Computed values

According to HSE06 ΔSCF on r2SCAN geometries, Ba on Hf's site next to W on Hf's site in monoclinic HfO2 (P21/c) (charge 0, atom: Ba with 8 O at 2.37 to 3.26 Å, part of the defect) (remark: such values missed their lab check, which had only other elements) has a core-level Ba 3d binding-energy shift (relative to Ba on Hf's site at charge -2) of 0.69 eV.